- LaBiAl₂O₆ (I4̄2m): LAK computed band gap 3.32 eV
- HfZr₃Se₈ (P3̄m1), ε_biax = +1.6% in the (0001) plane, all other strains zero: GFN1-xTB (tight binding) (remark: doubtful: it relaxed to a cell whose proportions differ from the given one's by over 8%) computed band gap 0.07 eV
- Ge₄STeSe₂ (Pm), under biaxial strain of -1% in the (001) plane: PBE0@PBE computed band gap 1.72 eV
- Ru4Ir3 (P3m1), at 3 GPa: PBEsol computed band gap 0.00 eV